Calculated properties

DFT-r2SCAN gives a N–N defect pair ($\mathrm{N_{Si}}$–$\mathrm{N_{i}}$) in diamond cubic elemental silicon (space group #227) (charge 0, C2 symmetry, atom: one of the defect's two N, with 3 Si as neighbours) a largest wavenumber from the one-atom partial Hessian (rest of the lattice frozen) of 720 cm^-1, a middle principal Einstein frequency of the atom with the rest of the lattice held fixed of 645 cm^-1 and a ν̃_E (softest axis, all other atoms fixed) of 311 cm^-1.
DFT-r2SCAN gives a F–N defect pair (FC–NC) in 4H-carborundum (4H polytype, charge 0, C1 symmetry, atom: the defect's N, with 3 Si as neighbours) a largest wavenumber from the one-atom partial Hessian (rest of the lattice frozen) of 813 cm^-1, a middle principal Einstein frequency of the atom with the rest of the lattice held fixed of 716 cm^-1 and a ν̃_E (softest axis, all other atoms fixed) of 506 cm^-1.